Computed values

## trigonal RbKNaSb(10-10) slab in P-3m1, #164, thickness t = 9.7 Å
HSE06 hybrid DFT results
electron affinity: 2.1 eV

## monoclinic Tl2HgBr4(100) slab in C2/m, #12, thickness t = 11.8 Å
AM05 results
electron affinity: 3.5 eV

## Mg2HgZnS4 in P3m1, (11-20) surface, 8.0 Å film
HSEsol results
electron affinity: 3.7 eV

## InGaNSb in Pmn21, (100) surface, 7.6 Å film
HISS results
remark: doubtful: this k-mesh is coarse for a metal
electron affinity: 3.8 eV

## Tl2PdClBr3 in Amm2, (010) surface, 10.1 Å film
HISS results
electron affinity: 3.5 eV

## MgZn3O4, (100) film, about 11 Å thick, with Sn for the outermost Zn
WC results
electron affinity: 2.9 eV

## orthorhombic YAlN2(100) slab in Pna21, #33, thickness t = 11.9 Å
r2SCAN meta-GGA results
electron affinity: 1.5 eV

## monoclinic K2BeO2(010) slab in P21/c, #14, thickness t = 5.7 Å
DFT (PBEsol) results
remark: doubtful
electron affinity: 0.8 eV

## Sc2Ge2Se5 in Cm, (010) surface, 5.5 Å film
r2SCAN meta-GGA results
electron affinity: 3.5 eV

## RbLi2InCl6 in R-3, (11-20) surface, 12.7 Å film
vdW-DF-C09 results
electron affinity: 3.9 eV

## trigonal MgYAlGe2(11-20) slab in P3m1, #156, thickness t = 8.5 Å
r2SCAN meta-GGA results
electron affinity: 3.6 eV

## monoclinic YScN2(010) slab in C2/m, #12, thickness t = 9.9 Å
r2SCAN meta-GGA results
electron affinity: 2.2 eV

## rhombohedral LaTlSeTe(11-20) slab in R3m, #160, thickness t = 11.2 Å
DFT (PBEsol) results
electron affinity: 3.1 eV

## CsUAuSe3 in Cmcm, (110) surface, 4.0 Å film
DFT-LDA results
electron affinity: 3.7 eV

## trigonal In3AlAs2Sb2(11-20) slab in P3m1, #156, thickness t = 10.9 Å
HSE06 hybrid DFT results
electron affinity: 3.8 eV

## orthorhombic Zr2S3Se in Pmn21, #31, two-dimensional crystal, thickness 1 layer
mBEEF results
electron affinity: 5.4 eV

## Sr2Zr3O8 in C2/m, (110) surface, 5.6 Å film
DFT (PBEsol) results
electron affinity: 2.0 eV

## ZrS2, (001)-oriented film, approximately 13 Å thick, with O on the outermost S sites
HSE06 hybrid DFT results
electron affinity: 4.5 eV

## YAgS2, (001)-oriented film, ≈12-Å-thick layer with the outermost S substituted by O, indices in the ordered crystal's lattice basis
HSE06 hybrid DFT results
electron affinity: 2.0 eV

## rhombohedral PbSnPo2(10-10) slab in R-3m, #166, thickness t = 8.0 Å
HSE06 hybrid DFT results
electron affinity: 3.9 eV

## alpha-YSF(100) slab, thickness t = 20.5 Å
HSE06 hybrid DFT results
electron affinity: 3.7 eV

## K2PdF4 in C2/m, (110) surface, 5.0 Å film
DFT (PBEsol) results
electron affinity: 2.4 eV

## orthorhombic YNbN2(100) slab in Pnma, #62, thickness t = 5.6 Å
r2SCAN meta-GGA results
electron affinity: 3.6 eV

## HfZrO4 in I41/amd, (110) surface, 7.1 Å film
MS2 results
electron affinity: 1.8 eV